Simulation summary

Hg2SeTe (110) in Pmc21, d_slab = 7.7 Å
functional: PBEsol
surface energy per unit area: 0.13 J m-2

L12 Pd3Sn (111) in Pm-3m, d_slab = 6.9 Å
functional: SCAN
remark: doubtful: it includes the strain energy of another functional's geometry
surface energy per unit area: 1.27 J m-2

CsGaS2-mC16 (001), d_slab = 11.0 Å
functional: revPBE+D3(BJ)
remark: doubtful: it includes the strain energy of another functional's geometry
surface energy per unit area: 0.55 J m-2

fluorite-type PtIn2 (111), d_slab = 7.5 Å
functional: SevenNet-0 (machine-learned potential)
surface energy per unit area: 0.53 J m-2

LuF3 in P-3m1, (10-10) surface, 6.6 Å film
functional: PBE+D3(BJ)
surface energy per unit area: 0.46 J m-2

CuGaAl in F-43m, (110) surface, 6.1 Å film
functional: PET-OMat-S (machine-learned potential)
surface energy per unit area: 1.05 J m-2

CuPt-ordered In2AsSb in R3m, (11-20) surface, 6.7 Å film
functional: PET-OMAD-S (machine-learned potential)
surface energy per unit area: 0.46 J m-2

SnGe (100) in C2/m, d_slab = 5.4 Å
functional: PBEsol
surface energy per unit area: 0.45 J m-2

rhombohedral Al4C3 (11-20), d_slab = 8.3 Å
functional: PBEsol
surface energy per unit area: 1.99 J m-2

YInN2 (11-20) in R-3m, d_slab = 6.9 Å
functional: PET-OMAD-S (machine-learned potential)
surface energy per unit area: 1.86 J m-2

Cd3Se2S (010) in Cmc21, d_slab = 11.0 Å
functional: r²SCAN
surface energy per unit area: 0.35 J m-2

Zn2SiO4-II (110), d_slab = 9.9 Å
functional: PBE
remark: doubtful: it includes the strain energy of another functional's geometry
surface energy per unit area: 0.89 J m-2

AlBNSb (11-20) in R3m, d_slab = 8.5 Å
functional: PBEsol
surface energy per unit area: 0.53 J m-2

Mn2CoNi in P4/mmm, (110) surface, 8.1 Å film
functional: BLYP
remark: doubtful: it includes the strain energy of another functional's geometry
surface energy per unit area: 1.79 J m-2

In3P2As in I-4m2, (100) surface, 6.4 Å film
functional: PBE+D3(BJ)
remark: doubtful: it includes the strain energy of another functional's geometry
surface energy per unit area: 0.77 J m-2

chalcopyrite AgInSe2 (110) in I-42d, d_slab = 10.7 Å
functional: PBEsol
surface energy per unit area: 0.33 J m-2

TiNiSi2 (100) in Pmn21, d_slab = 7.6 Å
functional: SevenNet-l3i5 (machine-learned potential)
surface energy per unit area: 1.29 J m-2

bcc Nb (311), d_slab = 5.0 Å
functional: PET-OMAD-S (machine-learned potential)
surface energy per unit area: 2.56 J m-2
measured: Nb (Im-3m): mean surface energy 2.1 J/m² (high temperature, printed temperature unit doubtful)

HfZrCN (11-20) in R3m, d_slab = 9.7 Å
functional: PBEsol
surface energy per unit area: 3.39 J m-2

Ni3P2Cl2 (010) in C2/m, d_slab = 6.3 Å
functional: PET-OMat-S (machine-learned potential)
surface energy per unit area: 0.40 J m-2

Fe (001) in Fm-3m, d_slab = 15.4 Å
functional: PET-OMat-S (machine-learned potential)
surface energy per unit area: 2.59 J m-2
measured: Fe (phase not stated): mean surface energy 2 J/m² (solid, at elevated temperature)

HfTiSi2 (010) in P21/m, d_slab = 5.6 Å
functional: PET-MAD-S 1.6 (machine-learned potential)
surface energy per unit area: 2.02 J m-2

ZnSeO4 (001) in P2/c, d_slab = 9.6 Å
functional: WC
remark: doubtful: it includes the strain energy of another functional's geometry
surface energy per unit area: 0.01 J m-2

wurtzite AlP in P63mc, (11-20) surface, 11.7 Å film
functional: rSCAN
remark: doubtful: it includes the strain energy of another functional's geometry
surface energy per unit area: 0.94 J m-2